Computed values

According to RPBE//rev-vdW-DF2, H2(ads) on Ru(10-15) with an initial EtCp coverage of 2.4 per nm² (supercell area of 1.69 nm²) (remark: the same calculation in rev-vdW-DF2 missed its lab check on clean surfaces; it may split as it lands; the clean surface's cell may differ in width) has a ΔE_ads relative to the clean surface (positive = weaker adsorption) of 0.31 eV.
According to transition-state theory on ωB97M-V//r2SCAN+rVV10, the reaction O-H* + Ti(NMe2)4 → O-Ti(NMe2)3* + HNMe2 (Ti(NMe2)4 = tetrakis(dimethylamido)titanium) on amorphous HfO2 with 6.7 OH per nm² (1.19 nm² cell, gas at 10 Pa) (remark: not checked against measurements; one patch of a glass that a learned potential made; other bonds change too) has a kB T² d ln k_des/dT for the gaseous product at 250 °C of 0.75 eV and a log10 of the first-order rate constant for desorption of the gaseous product in s⁻¹ at 250 °C of 12.1.